First-principles data

crystal	case	functional	remark	quadrupole coupling C_Q of ⁶⁷Zn [MHz]
gallium zinc oxide (amorphous, 1 Ga per 2 Zn)	Zn atom (bonded to 4 O; 2.87 Å from the defect) at interstitial H (charge +1; as a hydroxyl; nearest metals Ga at 2.4 Å, Zn at 2.4 Å, Zn at 2.5 Å, Zn at 2.9 Å and Zn at 3.0 Å)	HSE06 on r2SCAN geometries	such values missed their lab check; a learned potential made the glass; includes a lasting rearrangement of the glass	17.2